| Formula | Symmetry | System | Method | Remark | Surface energy σ [J/m²] |
|---|---|---|---|---|---|
| rhombohedral Sb2Te3 | R-3m | (0001) surface | r2SCAN+D4 | - | 0.13 |
| Ba2GaTaO6(311) slab | Fm-3m, no. 225 | - | r²SCAN | - | 1.18 |
| Na3CuAl4O8(011) slab | P1, no. 1 | - | r²SCAN | - | 1.31 |
| pyrochlore Lu2Pt2O7(331) slab | - | - | r²SCAN | may be polar | 2.01 |